{"compound": "Si(100)-(2×1), with one NH2 and one H on each dimer, and every NH2 on the same side of the row", "system": "loss peak (mostly the antisymmetric N-H stretch of NH2 bonded to Si) in the infrared difference spectrum (after less before, reacting groups only, field normal to the surface, 20 cm-1 line width) of the step N-H* + MoO2Cl2 → N-MoO2Cl* + HCl, 1.2 nm² cell", "method": "r2SCAN+rVV10", "remark": "not checked against measurements; this method's intensities are noisy on Si and Ge, and weak ones by twofold or more; the product may have lower forms", "infrared intensity lost (per cell, as that of one line of the same height) [km/mol]": 2.1}
{"compound": "SiO2(101) (α-cristobalite, 4.9 single silanols/nm²)", "system": "loss peak (mostly the O-H stretch of weakly hydrogen-bonded OH bonded to Si) in the infrared difference spectrum (after less before, reacting groups only, field normal to the surface, 20 cm-1 line width) of the step O-H* + Hf(MeCp)2Me(OMe) → O-Hf(MeCp)2(OMe)* + CH4, 1.6 nm² cell", "method": "r2SCAN+rVV10", "remark": "not checked against measurements; the product may have lower forms", "infrared intensity lost (per cell, as that of one line of the same height) [km/mol]": 18}